DFT results

Fe$_{3}$Co$_{3}$Pt$_{2}$ [Pmmm]
functional: GGA-PBEsol
formation energy from the elements: -0.1 eV per atom